compound & symmetry & functional & result \\
\hline
monoclinic osmium oxide tetrafluoride (OsOF$_{4}$) & P2$_{1}$/c & r2SCAN+rVV10 shifted to the HSE06 gap & refractive index at 3° from [001] at a wavelength of 589 nm 1.79; n$_{b}$(589 nm) 1.83; refractive index n for 589 nm light polarised nearly normal to the b–c plane 2.15 \\
monoclinic As1 K1 O8 V2 & C2/m & r2SCAN shifted to the HSE06 gap & refractive index n for 589 nm light polarised nearly normal to the b–c plane 1.91; n$_{b}$(589 nm) 1.92; refractive index at 3° from [001] at a wavelength of 589 nm 2.01 \\
tetragonal Cu1 Ga1 Se4 Si1 & I$\bar{4}$ & r2SCAN shifted to the HSE06 gap & n$_{o}$(589 nm) 2.88; index of refraction along c at a wavelength of 589 nm 2.86 \\
triclinic C$_{12}$H$_{14}$I$_{2}$N$_{2}$O$_{8}$ & P$\bar{1}$ & r2SCAN+rVV10 shifted to the HSE06 gap & index of refraction at 25° to the b-axis for a wavelength of 589 nm 1.65; principal refractive index at 589 nm (24° from a) 1.85; refractive index at 18° from [001] at a wavelength of 589 nm 1.87 \\
monoclinic Cl6 Cu2 Ge1 Rb2 & C2/m & r2SCAN+rVV10 shifted to the HSE06 gap & refractive index at 4° from [001] at a wavelength of 589 nm 2.02; n$_{b}$(589 nm) 2.04; refractive index n for 589 nm light polarised nearly normal to the b–c plane 2.13 \\
Mg3MnN3 & P63/mmc & r2SCAN shifted to the HSE06 gap & n$_{o}$(589 nm) 2.71; index of refraction along c at a wavelength of 589 nm 2.64 \\
rhombohedral Ge1 Hg1 I2 & R3m & r2SCAN+rVV10 shifted to the HSE06 gap & n$_{o}$(589 nm) 3.18; index of refraction along c at a wavelength of 589 nm 3.20 \\
paradamite (Zn$_{2}$(AsO$_{4}$)(OH)) & - & r2SCAN shifted to the HSE06 gap & refractive index at 48° from [001] at a wavelength of 589 nm 1.74; index of refraction at 22° to the b-axis for a wavelength of 589 nm 1.77; principal refractive index at 589 nm (41° from a) 1.77 \\
Ca2Bi2O2S3 & C2/m & r2SCAN shifted to the HSE06 gap & refractive index at 5° from [001] at a wavelength of 589 nm 2.44; refractive index n for 589 nm light polarised nearly normal to the b–c plane 3.27; n$_{b}$(589 nm) 3.36 \\
tetragonal Ca1 O4 Ru1 & I4$_{1}$/amd & r2SCAN shifted to the HSE06 gap & n$_{o}$(589 nm) 2.20; index of refraction along c at a wavelength of 589 nm 2.40 \\
triclinic C$_{10}$H$_{19}$N$_{2}$O$_{5}$P & P$\bar{1}$ & r2SCAN+rVV10 shifted to the HSE06 gap & principal refractive index at 589 nm (59° from a) 1.57; index of refraction at 37° to the b-axis for a wavelength of 589 nm 1.61; principal refractive index at 589 nm (31° from a) 1.66 \\
trigonal Ba1 Cl6 La1 Na1 & P$\bar{3}$1c & r2SCAN+rVV10 shifted to the HSE06 gap & n$_{o}$(589 nm) 1.66; index of refraction along c at a wavelength of 589 nm 1.65 \\
Gd3NbO7 & P-1 & r2SCAN shifted to the HSE06 gap & refractive index at 32° from [001] at a wavelength of 589 nm 2.12; principal refractive index at 589 nm (44° from a) 2.13; index of refraction at 30° to the b-axis for a wavelength of 589 nm 2.17 \\
TlAgB2Br8 & R-3 & r2SCAN+rVV10 shifted to the HSE06 gap & n$_{o}$(589 nm) 2.06; index of refraction along c at a wavelength of 589 nm 2.05 \\
CsCd4As3 & P4/mmm & r2SCAN+rVV10 shifted to the HSE06 gap & n$_{o}$(589 nm) 3.81; index of refraction along c at a wavelength of 589 nm 4.00 \\
monoclinic C$_{14}$H$_{14}$Zr & Cc & r2SCAN+rVV10 shifted to the HSE06 gap & refractive index at 44° from [001] at a wavelength of 589 nm 1.88; n$_{b}$(589 nm) 1.96; principal refractive index at 589 nm (42° from a) 1.99 \\
trigonal Cs1 Rb1 Te2 Tl2 & P$\bar{3}$m1 & r2SCAN shifted to the HSE06 gap + SOC & n$_{o}$(589 nm) 3.89; index of refraction along c at a wavelength of 589 nm 3.76 \\
triclinic Ag2 As1 P1 Se4 & P1 & r2SCAN+rVV10 shifted to the HSE06 gap & principal refractive index at 589 nm (49° from a) 3.03; refractive index at 28° from [001] at a wavelength of 589 nm 3.34; principal refractive index at 589 nm (47° from a) 3.52 \\
monoclinic Au2 Cs2 Se4 Th1 & C2/m & r2SCAN+rVV10 shifted to the HSE06 gap & index of refraction along c at a wavelength of 589 nm 2.69; index of refraction for 589 nm light polarized perpendicular to the bc-plane 3.02; n$_{b}$(589 nm) 3.11 \\
monoclinic SrNi(CN)$_{4}$·5H$_{2}$O & C2/m & r2SCAN+rVV10 shifted to the HSE06 gap & 589 nm index of refraction with vibration direction nearly normal to (001) 1.57; n$_{b}$(589 nm) 1.72; principal refractive index at 589 nm (6° from a) 1.73 \\
SrAt2 & P-3m1 & r2SCAN shifted to the HSE06 gap + SOC & n$_{o}$(589 nm) 2.18; index of refraction along c at a wavelength of 589 nm 2.16 \\
monoclinic Cs1 F2 I1 Sn1 & Pm & r2SCAN+rVV10 shifted to the HSE06 gap & refractive index n for 589 nm light polarised nearly normal to the b–c plane 1.76; n$_{b}$(589 nm) 1.79; refractive index at 8° from [001] at a wavelength of 589 nm 2.24 \\
tetragonal Ca2 Mg1 N4 Np1 & I4/mmm & r2SCAN shifted to the HSE06 gap & n$_{o}$(589 nm) 2.65; index of refraction along c at a wavelength of 589 nm 2.66 \\
C16H12N2O & P-1 & r2SCAN+rVV10 shifted to the HSE06 gap & principal refractive index at 589 nm (22° from a) 1.62; index of refraction along c at a wavelength of 589 nm 1.94; index of refraction at 17° to the b-axis for a wavelength of 589 nm 2.37 \\
GaAlO3 & R32 & r2SCAN shifted to the HSE06 gap & n$_{o}$(589 nm) 1.84; index of refraction along c at a wavelength of 589 nm 1.81 \\
tetragonal Br6 Mo1 Tl2 & I4/m & r2SCAN+U+rVV10 shifted to the HSE06 gap & n$_{o}$(589 nm) 2.11; index of refraction along c at a wavelength of 589 nm 2.30 \\
monoclinic Ac1 Br1 Cr1 O4 & C2/m & r2SCAN shifted to the HSE06 gap & n$_{b}$(589 nm) 2.07; refractive index at 3° from [001] at a wavelength of 589 nm 2.20; refractive index n for 589 nm light polarised nearly normal to the b–c plane 2.26 \\
Sr4MgFe2O6S2 & P-4m2 & r2SCAN shifted to the HSE06 gap & n$_{o}$(589 nm) 2.15; index of refraction along c at a wavelength of 589 nm 2.03 \\
triclinic C$_{16}$H$_{13}$BrN$_{2}$O$_{2}$ & P$\bar{1}$ & r2SCAN+rVV10 shifted to the HSE06 gap & index of refraction at 40° to the b-axis for a wavelength of 589 nm 1.70; principal refractive index at 589 nm (47° from a) 1.82; refractive index at 19° from [001] at a wavelength of 589 nm 1.89 \\
AgMgRhCl6 & P-31c & r2SCAN shifted to the HSE06 gap & n$_{o}$(589 nm) 2.19; index of refraction along c at a wavelength of 589 nm 2.20 \\
orthorhombic Ga1 S3 Sb1 & Pnma & r2SCAN+rVV10 shifted to the HSE06 gap & RI at 589 nm (along a) 3.18; n$_{b}$(589 nm) 3.42; index of refraction along c at a wavelength of 589 nm 3.06 \\
KCaScCl6 & P-31c & r2SCAN+rVV10 shifted to the HSE06 gap & n$_{o}$(589 nm) 1.69; index of refraction along c at a wavelength of 589 nm 1.68 \\